Calculations on the hydrogen–niobium complex (H_i–Nb_Mo) in 2H-molybdenum disulfide (P6_3/mmc) (2H polytype, at the measured lattice, charge 0, Cs symmetry, local vibrational mode: the 2nd highest of 3, a bend or wag of H across its bond to S) with DFT (r2SCAN) (remark: the structure may be metastable in r2SCAN) yield an isotopic shift of the harmonic frequency on replacing ³²S with ³⁴S at one site 1.36 Å from the H atom of the defect of -2.9 cm⁻¹.
Calculations on the hydrogen–tin complex (H_i–Sn_Ga) in wurtzite gallium nitride (charge 0, Cs symmetry, local vibrational mode: the 3rd highest of 3) with DFT (r2SCAN) yield a harmonic frequency shift on replacing the defect's hydrogen with deuterium of -305.2 cm⁻¹ and a harmonic H/D frequency ratio with the defect's H replaced by D of 1.347.
Calculations on the hydrogen–carbon complex (H_i–C_i) in carbon (Fd-3m) (charge -1, Cs symmetry, local vibrational mode: the 5th highest of 7 found about its light atoms, mostly of atoms other than the defect's H and C) with DFT (r2SCAN) yield a harmonic isotopic shift Δν relative to ¹²C on ¹³C labeling of a single site 1.31 Å from the C of the defect of -33.3 cm⁻¹.
Calculations on vanadium on the silicon site complexed with a silicon-on-carbon antisite defect in 4H-silicon carbide (4H polytype, charge +2, Cs symmetry, local vibrational mode: the 2nd highest of 5, mostly of atoms other than the defect's Si, in a phonon gap) with DFT (r2SCAN) (remark: its lab check passed, but had no case like this) yield a Δω_harm (²⁸Si→³⁰Si at defect Si) of -0.8 cm⁻¹.
Calculations on the carbon–gold complex (C_i–Au_Si) in c-silicon (charge -2, Cs symmetry, local vibrational mode: the highest of 2) with DFT (r2SCAN) yield a harmonic vibrational frequency shift on substituting ¹³C for the defect's ¹²C of -32.9 cm⁻¹ and a change in harmonic wavenumber when one silicon-28 atom 1.81 Å from the defect's carbon is replaced by silicon-30 of -2.9 cm⁻¹.
Calculations on interstitial F next to interstitial H in monoclinic HfO2 (P21/c) (charge +1, C1 symmetry, local vibrational mode: the highest of 3, mainly a stretch of O-H) with DFT (r2SCAN) yield a harmonic frequency shift on replacing the defect's hydrogen with deuterium of -971.3 cm⁻¹, a harmonic H/D frequency ratio with the defect's H replaced by D of 1.375 and a ¹⁶O → ¹⁸O isotope shift of the harmonic frequency for an O atom 0.97 Å from the defect H atom of -11.1 cm⁻¹.
Calculations on the nitrogen–carbon complex (NO–CAl) in corundum (alumina) (charge 0, C1 symmetry, local vibrational mode: the 3rd highest of 3) with DFT (r2SCAN) (remark: its lab check passed, but had no case like this) yield a ν_harm(¹⁵N) − ν_harm(¹⁴N) for isotopic substitution of the defect N of -10.2 cm⁻¹ and a harmonic vibrational frequency shift on substituting ¹³C for the defect's ¹²C of -4.4 cm⁻¹.
Calculations on hydrogen in an interstitial position (H_i) in c-indium oxide (charge +1, C1 symmetry, local vibrational mode: the 3rd highest of 4, a bend or wag of H across its bond to O) with DFT (r2SCAN) yield a harmonic frequency shift on replacing the defect's hydrogen with deuterium of -234.9 cm⁻¹, a harmonic H/D frequency ratio with the defect's H replaced by D of 1.367 and a ¹⁶O → ¹⁸O isotope shift of the harmonic frequency for an O atom 0.99 Å from the defect H atom of -1.4 cm⁻¹.
Calculations on C on Si's site next to P on Si's site in β-Si3N4 (P63/m) (charge 0, C1 symmetry, local vibrational mode: the 3rd highest of 4, mostly of atoms other than the defect's P and C, in a phonon gap) with DFT (r2SCAN) (remark: its lab check passed, but had no case like this) yield an isotopic shift in harmonic frequency on replacing ¹⁴N with ¹⁵N at a site 1.46 Å from the defect's C of -13.1 cm⁻¹.
Calculations on the sulfur–boron complex (SO–BSi) in quartz (silica) (P3_221) (charge -1, C1 symmetry, local vibrational mode: the highest of 2, in a phonon gap) with DFT (r2SCAN) (remark: its lab check passed, but had no case like this) yield a change in harmonic wavenumber when the defect's boron-11 atom is replaced by boron-10 of 20.5 cm⁻¹.
Calculations on the hydrogen–silicon complex (H_i–Si_Hf) in ordered Hf0.5Zr0.5O2 (Pc) (polar orthorhombic phase, Hf and Zr in alternate (001) planes, charge -1, C1 symmetry, local vibrational mode: the 5th highest of 6, mainly a stretch of O-Si) with DFT (r2SCAN) (remark: its lab check passed, but had no case like this) yield a Δω_harm (²⁸Si→³⁰Si at defect Si) of -7.3 cm⁻¹ and a ¹⁶O → ¹⁸O isotope shift of the harmonic frequency for an O atom 1.66 Å from the defect Si atom of -29.8 cm⁻¹.
Calculations on nitrogen in an interstitial position (N_i) in β-gallium oxide (charge 0, at a 3-fold site of O, C1 symmetry, local vibrational mode: the only one, mainly a stretch of O-N) with DFT (r2SCAN) (remark: its lab check passed, but had no case like this) yield a ν_harm(¹⁵N) − ν_harm(¹⁴N) for isotopic substitution of the defect N of -21.6 cm⁻¹ and a ¹⁶O → ¹⁸O isotope shift of the harmonic frequency for an O atom 1.33 Å from the defect N atom of -33.6 cm⁻¹.
Calculations on the oxygen–sulfur complex (O_i–S_Ge) in diamond-cubic germanium (Fd-3m) (at the measured lattice, charge 0, C1 symmetry, local vibrational mode: the 3rd highest of 4, mainly a stretch of Ge-S) with DFT (r2SCAN) yield a harmonic isotope shift for ³²S → ³⁴S at the S atom of the defect of -8.4 cm⁻¹.
Calculations on the fluorine–boron complex (FO–BMg) in magnesium oxide (Fm-3m) (charge +1, Cs symmetry, local vibrational mode: the 3rd highest of 3) with DFT (r2SCAN) (remark: its lab check passed, but had no case like this) yield a change in harmonic wavenumber when the defect's boron-11 atom is replaced by boron-10 of 21.0 cm⁻¹.